{"compound": "trigonal Ba5Bi2Te2S6", "space_group": "P-3m1", "method": "r2SCAN+rVV10", "net spin moment [μB/atom]": 0.00}